First-principles data

[optB88-vdW] trigonal Ga2Al4N3As3 in P3m1, no. 156: electronic density of states near the Fermi level (within about 0.4 eV) = 0.089 states/eV per atom